DFT results

When V16Y4B3C in P-6m2 is calculated with PBE, the ΔEf is -0.01 eV/atom.
When AgRu4Mn3O12 in Im-3 is calculated with r2SCAN, the largest local spin magnetic moment μ_spin is 3.860 μB.